DFT results

Calculations on V₂O₂IBr₃ in P1 with r²SCAN yield a largest spin moment on one atom of 0.828 μB.
With HSE06, we obtain for TiNbO₄ in I4̄m2 (uniaxially strained by +2% along [001], zero transverse strain) a largest spin moment on one atom of 0.601 μB.